| Compound | System | Method | Remark | ΔE_removal at the most favorable site found, with any ligands drawn from the surface [eV] |
|---|---|---|---|---|
| initially bare β-Si3N4(10-10), after adsorbing 4.5 HCl per nm² | removal of one surface atom as NH3(g), 1.32 nm² cell | rev-vdW-DF2//r²SCAN+rVV10 | not checked against measurements; a rebuilt layer, which a real surface needn't reach; an upper bound | 6.41 |
| mono-H-terminated Si(100)-(2×1) (one H bonded to each dimer atom) following adsorption of 3.4 HF per nm² | removal of one surface atom as SiF3(g), 1.18 nm^2 surface supercell | rev-vdW-DF2//r²SCAN+rVV10 | not checked against measurements; a rebuilt layer, which a real surface needn't reach; an upper bound | 3.10 |
| initially bare InP(110), after adsorbing 6.1 HBr per nm² | removal of one surface atom as PBr3(g), 1.47 nm² cell | RPBE//r²SCAN+rVV10 | not checked against measurements; a rebuilt layer, which a real surface needn't reach; an upper bound | 2.21 |
| Si0.5Ge0.5(100)-(2×1), with one H on each dimer atom, after replacing 3.3 H per nm² by Cl | removal of one surface atom as GeCl4(g), 1.23 nm^2 surface supercell | r²SCAN+rVV10 | not checked against measurements; an upper bound; one random arrangement of the alloy | 8.05 |
| initially bare GaN(10-10), after adsorbing 9.1 HF per nm² | removal of one surface atom as NH3(g), 0.99 nm² cell | HSE06//r²SCAN+rVV10 | not checked against measurements; a rebuilt layer, which a real surface needn't reach; an upper bound | 1.69 |
| initially clean rutile TiO2(110) with 1.7 adsorbed HCl molecules per nm² | removal of one surface atom as H2O(g), 1.15 nm^2 surface supercell | rev-vdW-DF2//r²SCAN+rVV10 | not checked against measurements; an upper bound; sensitive to the slab's thickness | 2.70 |
| a-SiO2 with free OH groups (restructured, HCl uptake of 4.1 molecules nm⁻²) | removal of one surface atom as SiCl4(g), 1.45 nm^2 surface supercell | RPBE//r²SCAN+rVV10 | not checked against measurements; a rebuilt layer, which a real surface needn't reach; an upper bound; one patch of a glass that a learned potential made | 4.66 |
| hydroxylated rutile SnO2(110), with 4.7 terminal OH and 4.7 bridging OH per nm², after adsorbing 6.2 HF per nm² | removal of one surface atom as H2O(g), 1.29 nm^2 surface supercell | r²SCAN+rVV10 | not checked against measurements; an upper bound; sensitive to the slab's thickness | 0.86 |
| half-monolayer (2×1)-O structure on Mo(110), with O in threefold-coordinated hollows, after adsorbing F at an areal density of 3.6 × 10¹⁴ cm⁻² | removal of one surface atom as Mo(g), 1.12 nm^2 surface supercell | rev-vdW-DF2//r²SCAN+rVV10 | not checked against measurements; an upper bound | 8.34 |
| initially bare MgO(100) surface at HCl coverage of 11.4 nm⁻² | removal of one surface atom as H2O(g), 1.41 nm^2 surface supercell | rev-vdW-DF2//r²SCAN+rVV10 | not checked against measurements; a rebuilt layer, which a real surface needn't reach; an upper bound | 1.08 |
| rearranged form of amorphous InGaZnO4 with OH, after adsorbing 3.4 HF per nm² | removal of one surface atom as GaF3(g), 1.16 nm² cell | RPBE//r²SCAN+rVV10 | not checked against measurements; a rebuilt layer, which a real surface needn't reach; an upper bound; one patch of a glass that a learned potential made | 2.34 |
| fluorinated (0001) face of wurtzite-structure ZnO bearing 5.6 fluorine bridges per square nanometer, plus 2 fluorine atoms in place of each of 0.9 oxygen atoms per square nanometer | removal of one surface atom as ZnF2(g), 1.08 nm^2 surface supercell | HSE06//r²SCAN+rVV10 | not checked against measurements; a rebuilt layer, which a real surface needn't reach; an upper bound; the polar slab has an unscreened field | 3.58 |